Simulation summary

With r²SCAN, we obtain for Ca on Al's site next to Ge on Al's site in α-Al2O3 [R-3c] (in its lowest form at each charge) (remark: the supercell may bias an open shell's anisotropy; not checked against measurements) a slope of the formation energy with tensile biaxial strain in the (001) plane (charge +2, Fermi level at the valence band top) of -231 meV/%, a slope of the formation energy with tensile strain under uniaxial stress along [100] (charge +2, Fermi level at the valence band top, minimum over orientations) of -99 meV/% and a slope of the formation energy with tensile strain under uniaxial stress along [100] (charge +2, Fermi level at the valence band top, maximum over orientations) of -55 meV/%. Calculations on the complex formed by C substituting for O and Ca substituting for Hf in monoclinic hafnium(IV) oxide [No. 14] (lowest-energy structure taken separately for each charge) with HSE06 (remark: the supercell may bias an open shell's anisotropy; not checked against measurements) yield a slope of the formation energy with tensile biaxial strain in the (001) plane (charge 0) of -187 meV/% and a slope of the formation energy with tensile strain under uniaxial stress along [100] (charge 0) of -123 meV/%.